Calculated properties

(100)-oriented Rb2CrCl4 surface (space group I4/mmm, #139), thickness t = 12.4 Å | r2SCAN+rVV10 | theoretical band gap: 0.00 eV
SrAu2Zn2 (space group I4/mmm) | r²SCAN | density of states within about 0.2 eV of the Fermi level: 0.397 states/eV per atom
SbAsTe3 (space group Pnma, #62) | HSE06+D3 | theoretical band gap: 0.79 eV
SmPdP (space group P63/mmc, #194), cobalt on the palladium site, substitution level 1/8 | MACE-MPA-0 (machine-learned potential) | substitution energy: 0.69 eV
Ir2CuZn5 (space group I4/mmm, #139), silver on the zinc site (next to 2 Cu, 4 Ir and 6 Zn), substitution level 1/20 | r²SCAN | lattice constant a: 5.356 Å | lattice constant c: 7.473 Å | mean distance from the doped site to its 12 nearest neighbours: 2.700 Å | change in volume per atom: 0.816 %
WC-type TaN | GGA-PBEsol | elastic constant C33: 859.3 GPa | elastic constant C44: 255.5 GPa | Poisson's ratio (Hill average): 0.214 | longitudinal speed of sound in a polycrystal: 6.813 km/s | transverse speed of sound in a polycrystal: 4.110 km/s | elastic Debye temperature: 615.4 K
Li2PtF6 (space group P42/mnm) | HSE06 | theoretical band gap: 4.75 eV
(010)-oriented LiLa2NbO6 surface (space group P21/c, #14), thickness t = 5.8 Å | HSE06 | surface energy: 0.96 J/m2
(001)-oriented CoSn4 surface (space group I41/acd, #142), thickness t = 17.3 Å | r2SCAN+rVV10 (remark: doubtful) | density of states within about 0.2 eV of the Fermi level: 0.474 states/eV per atom
Sr3Ag2In9 (space group C2/m, #12), neutral hydrogen interstitial, 28-site supercell | r²SCAN | density of states within about 0.4 eV of the Fermi level: 0.265 states/eV per atom
B2NP (space group Pmc21), (110) surface, 7.5 Å film | HSE12 (remark: doubtful: it includes the strain energy of another functional's geometry) | surface energy: 0.52 J/m2
cubic double perovskite Sr2AlNbO6, zinc on the aluminum site, substitution level 1/4 | HSE06 (remark: doubtful: it includes the strain energy of another functional's geometry) | substitution energy: 7.30 eV
(11-20)-oriented PtNi2Si3 surface (space group R3m, #160), thickness t = 3.7 Å | r²SCAN (remark: doubtful: the cells may differ in a second way, such as a distortion that only some of them made, so their differences needn't come from the stated change) | surface energy: 1.46 J/m2
Fe8Al2Si (space group C2/m), (001) surface, 15.8 Å film | GGA-PBEsol | density of states within about 0.2 eV of the Fermi level: 0.999 states/eV per atom | spin polarisation near the Fermi level: 16.94 % | largest spin moment on one atom: 2.548 μB
La5TaNbO12 (space group C2, #5) | PBEsol+DMFT | largest lasting moment of a d shell in the paramagnet: 0.525 μB | largest instantaneous moment of a d shell: 1.457 μB
Co3Al2B2 (space group Cmmm) | GGA-PBEsol | density of states within about 0.2 eV of the Fermi level: 0.646 states/eV per atom
(100)-oriented Pd5Au2Sb surface (space group I4/mmm, #139), thickness t = 8.2 Å | GGA-PBEsol (remark: doubtful) | density of states within about 0.2 eV of the Fermi level: 0.606 states/eV per atom
ordered HgS0.5Se0.25Te0.25 (space group Amm2, #38) | PET-OMat-S (machine-learned potential) | energy of formation: -0.13 eV/atom
As2Se3 (space group P-3m1), sheet, 2 layers | PET-MAD-S 1.6+D3(BJ) (machine-learned potential) | cleavage energy: 0.36 J/m2
Nb2W3Mo2 (space group R-3m, #166), neutral missing tungsten atom (next to 6 Mo and 2 W), 28-site supercell | r²SCAN | density of states within about 0.4 eV of the Fermi level: 0.618 states/eV per atom
ordered Sn0.5Ge0.5 (space group Cm, #8), neutral missing germanium atom (next to 2 Ge and 2 Sn), 36-site supercell | r²SCAN | density of states within about 0.4 eV of the Fermi level: 0.218 states/eV per atom
ordered GaTe0.5Se0.5 (space group P63mc, #186), two-dimensional (2D) nanosheet, number of layers: 2 | rev-vdW-DF2 (remark: doubtful) | electron affinity: 4.85 eV
Zr6RhSb2 (space group P31m), neutral Zr vacancy (13-fold site), 27-atom cell, from the pure elements | HSE06 (remark: doubtful: it includes the strain energy of another functional's geometry) | defect formation energy: 3.20 eV
Ta2Si (space group I4/mcm, #140), copper on the silicon site, substitution level 1/8 | WC | density of states within about 0.4 eV of the Fermi level: 0.586 states/eV per atom